First-principles data

crystal & symmetry & system & functional & remark & result \\
\hline
CoLaSb2 & P4/nmm & (100) surface plane, 8.7 Å thick & HISS & doubtful & electron work function 3.5 eV \\
SrCu2Si2 & I4/mmm & (100) surface, 4.1 Å film & r2SCAN+D3(BJ)-ATM+SOC & - & electron work function 3.4 eV \\
TiCa2O4 & Fddd & neutral Ti vacancy defect, pure-element reservoirs, 28-atom supercell & r2SCAN & doubtful: the run may have ended in a false, metastable or unconverged electronic or spin state & formation energy E_f 15.8 eV \\
CaMgSe2 & Amm2 & - & DD-r2SCANH & - & calculated band gap 3.6 eV \\